Computed values

elementary step HCN* → CH* + N* on the Si-terminated (011) surface of MnP-type RhSi (axes b < a < c) | r²SCAN+rVV10//rev-vdW-DF2 (remark: the same calculation in rev-vdW-DF2 missed its lab check) | activation barrier from the adsorbed reactant: 2.43 eV | energy of the transition state relative to the gas-phase reactant: 1.26 eV
bond-breaking step that turns adsorbed NH2N into adsorbed NHN plus hydrogen adatom on N/Ti-terminated TiN(100) | RPBE//rev-vdW-DF2 | activation barrier from the adsorbed reactant: 1.08 eV
decomposition of adsorbed SiH3OH to adsorbed SiH3 and adsorbed OH on the Mo(110) surface | RPBE//rev-vdW-DF2 (remark: it probably has a faster way to split) | activation barrier from the adsorbed reactant: 0.70 eV | energy of the transition state relative to the gas-phase reactant: -1.21 eV
elementary step NH2NH* + * → NHNH* + H* on Ir(211) | rev-vdW-DF2 (remark: this method missed its lab check) | activation barrier from the adsorbed reactant: 0.73 eV
decomposition of adsorbed RhH(CO)2 to adsorbed RhH(CO) and adsorbed CO on the Rh(111) surface | RPBE//rev-vdW-DF2 | activation barrier from the adsorbed reactant: 0.10 eV
decomposition of surface-bound Al(CH3)3Cl to surface-bound Al(CH3)2Cl and CH3 on aluminum-terminated Al3Ta(110) | rev-vdW-DF2 (remark: this method missed its lab check; an earlier saddle may be higher) | activation barrier from the adsorbed reactant: 0.36 eV
bond-breaking step that turns adsorbed NHCHCHNH into adsorbed NHCHCHN plus hydrogen adatom on Al/Ni-terminated NiAl(110) | RPBE//rev-vdW-DF2 | activation barrier from the adsorbed reactant: 0.84 eV | energy of the transition state relative to the gas-phase reactant: 0.04 eV
bond-breaking step that turns adsorbed SiH3 into adsorbed SiH2 plus hydrogen adatom on Co/Si-terminated CoSi2(110) | rev-vdW-DF2 (remark: this method missed its lab check) | activation barrier from the adsorbed reactant: 0.17 eV
elementary step cyclo[CH2CH2CHCHCH]* → CpH* + H* over Cu(111) | optB88-vdW//rev-vdW-DF2 (remark: the same calculation in rev-vdW-DF2 missed its lab check) | activation barrier from the adsorbed reactant: 0.66 eV
reaction RuH(PF3)3* → RuH(PF3)2* + PF3* on Ru/Si-terminated CsCl-type RuSi(110) | optB88-vdW//rev-vdW-DF2 (remark: the same calculation in rev-vdW-DF2 missed its lab check) | activation barrier from the adsorbed reactant: 0.82 eV
conversion of cyclo[CH(SiCl2)CHCHCHCH]* to cyclo[CH(SiCl)CHCHCHCH]* + Cl* over Si-terminated t-MoSi2(112) (t = tetragonal) | rev-vdW-DF2 (remark: this method missed its lab check; the surface itself rearranges) | activation barrier from the adsorbed reactant: 0.82 eV
elementary step CH3CH* + * → CH3C* + H* on Pt(111) | optB88-vdW//rev-vdW-DF2 (remark: the same calculation in rev-vdW-DF2 missed its lab check) | activation barrier from the adsorbed reactant: 0.26 eV
cyclo[CH2CH2CH2CHCH]* + * → cyclo[CH2CH2CHCHCH]* + H* on RhAl(110) (Al/Rh-terminated) | r²SCAN+rVV10//rev-vdW-DF2 (remark: the same calculation in rev-vdW-DF2 missed its lab check) | activation barrier from the adsorbed reactant: 0.80 eV | energy of the transition state relative to the gas-phase reactant: -0.59 eV
the reaction Si2Cl6* → SiCl2SiCl3* + Cl* on Si-terminated C54-TiSi2(111) | optB88-vdW//rev-vdW-DF2 (remark: the same calculation in rev-vdW-DF2 missed its lab check) | activation barrier from the adsorbed reactant: 0.47 eV | energy of the transition state relative to the gas-phase reactant: -0.18 eV
cleavage of adsorbed CH2C into CH2* and C* at the IrSi(011) surface terminated by Si atoms (Miller indices for b < a < c) | RPBE//rev-vdW-DF2 (remark: the barrier may be too low, as DFT didn't follow the whole path) | activation barrier from the adsorbed reactant: 2.01 eV
the reaction MoO2(NH3)Br2* → MoO2(NH2)Br2* + H* on Mo/N-terminated β-Mo2N(001) | r²SCAN+rVV10//rev-vdW-DF2 (remark: the same calculation in rev-vdW-DF2 missed its lab check; a much lower path may exist) | activation barrier from the adsorbed reactant: 2.14 eV